Calculated properties

crystal & symmetry & system & functional & remark & result & expt. \\
\hline
tetragonal Ga$_{5}$AlSn & P4/mmm, No. 123 & neutral C in an interstitial position (C$_\text{i}$), 28-atom supercell & vdW-DF2 & - & density of states within about 0.4 eV of the Fermi level 0.435 states/eV per atom & - \\
cubic ordered Ba$_{0.5}$Sr$_{0.5}$Al$_{2}$ & F$\bar{4}$3m, No. 216 & - & HISS+SOC & - & density of states within about 0.4 eV of the Fermi level 0.415 states/eV per atom & - \\
monoclinic Ta$_{2}$PdSe$_{6}$ & C2/m, No. 12 & S atom occupying a Se lattice site (SSe) (site 2 of 3), sublattice concentration 1/18 & r2SCAN+D3(BJ) & - & density of states within about 0.4 eV of the Fermi level 0.150 states/eV per atom & - \\
tetragonal Mo$_{5}$Ir$_{4}$Rh & P4/mmm, No. 123 & W atom occupying a Mo lattice site (WMo) (site 2 of 3), 20% W doping & vdW-DF3-opt1 & - & density of states within about 0.4 eV of the Fermi level 0.618 states/eV per atom & - \\
orthorhombic MnCo$_{3}$Pt$_{7}$Ni$_{5}$ & Imm2, No. 44 & Al atom occupying a Pt lattice site (AlPt) (site 4 of 7), 14.3% Al doping & optPBE-vdW & - & density of states within about 0.4 eV of the Fermi level 1.252 states/eV per atom; spin polarisation near the Fermi level -31.64 %; net spin moment of the cell 11.23 μB; largest spin moment on one atom 2.822 μB & - \\
WC-type RuB & - & vanadium atom occupying a Ru lattice site, sublattice concentration 1/18 & MS-PBEl & - & density of states within about 0.4 eV of the Fermi level 0.342 states/eV per atom & - \\
hexagonal Ti$_{4}$SbN$_{2}$S & P$\bar{6}$m2, No. 187 & neutral Sb vacancy defect (VSb), 32-atom supercell & r2SCAN+SOC & doubtful: the average over energy may be far from the value at the Fermi level itself, and can even change the other way & density of states within about 0.4 eV of the Fermi level 0.530 states/eV per atom & - \\
trigonal CoFe & P$\bar{3}$m1, No. 164 & - & PBEsol & - & density of states within about 0.4 eV of the Fermi level 0.815 states/eV per atom; spin polarisation near the Fermi level -50.83 %; largest spin moment on one atom 2.722 μB & CoFe (Pm-3m): ordered moment = 2.9 μB (for Fe, ordered alloy, neutron diffraction and magnetometer) \\
monoclinic La$_{3}$Ir$_{7}$Cu$_{2}$ & C2/m, No. 12 & - & r2SCAN+SOC & - & density of states within about 0.4 eV of the Fermi level 0.677 states/eV per atom & - \\
Ba3MnN3 & P63/m & Sr substituting for Ba, 1 in 12 & GAM & - & density of states within about 0.4 eV of the Fermi level 0.439 states/eV per atom; spin polarisation near the Fermi level 59.61 %; largest spin moment on one atom 1.280 μB & - \\
θ-Al2Cu & I4/mcm & Mn substituting for Cu, 25% Mn & PBEsol & - & density of states within about 0.4 eV of the Fermi level 0.486 states/eV per atom; spin polarisation near the Fermi level -8.40 %; net spin moment of the cell 1.672 μB; largest spin moment on one atom 1.568 μB & - \\
orthorhombic Ta$_{7}$Mo & Cmmm, No. 65 & - & AM05 & - & density of states within about 0.4 eV of the Fermi level 1.199 states/eV per atom & - \\